DFT results

When Ga5PAs2Sb2 [Imm2] is calculated with HSE06, the volume is 24.6 Å^3/atom.